According to DFT-HSE06, a complex of a W dopant on a Hf site and a F dopant on an O site (WHf–FO) in monoclinic HfZrO4 (Pc) (chemically ordered alloy) has a pairing energy (Fermi level at the host's own trapped hole's level, positive means attraction) of -0.41 eV, a pairing energy (Fermi energy at mid-gap, positive means attraction) of -0.41 eV and a pairing energy (neutral defects, positive means attraction) of 0.85 eV.

According to r2SCAN with HSE06 band edges, a F dopant on a Se site (FSe) in triclinic Cu2ZnSnSeS3 (P1) (under the most favorable growth conditions for the defect) (remark: further charges may be stable) has a formation energy for E_F in the middle of the band gap of 1.20 eV.

According to DFT-HSE06, a F dopant on a S site (FS) in trigonal BaCu2GeS4 (P3121) (6c site (0.05, 0.53, 0.05)) has a (-1/+1) charge transition level above the VBM of 1.39 eV and a (-1/+1) charge transition level below the CBM of 1.00 eV.

According to r2SCAN with HSE06 band edges, Li on Sr's site in SrTaF7 (P21/m) (in the growth that favours it most) (remark: further charges may be stable) has a formation energy for E_F in the middle of the band gap of 0.25 eV.